Computed values

compound	symmetry	system	theory	configuration-coordinate difference ΔQ between the q = +1 and q = 0 equilibrium geometries [amu^½ Å]	ΔR_max between charge states +1 and 0 [angstrom]
wurtzite AlN	P63mc	Sr on Al's site, net spin 2 μB at charge +1 and 1 μB at charge 0	r²SCAN	1.76	0.14